Computed values

LAK on r2SCAN geometries gives an O atom (bonded to 4 Zn; 3.93 Å from the defect) at an O vacancy holding two H (charge +2; as one H on metal and a hydroxyl; the missing O was bonded to 2 Ga and 1 Zn; nearest metals Ga at 1.8 Å, Ga at 1.9 Å, Zn at 2.3 Å, Zn at 2.7 Å and Zn at 3.6 Å) in amorphous gallium zinc oxide with an atomic Ga:Zn ratio of 1:2 (remark: such values missed their lab check; a learned potential made the glass) an oxygen-17 quadrupolar coupling C_Q of -1.58 MHz.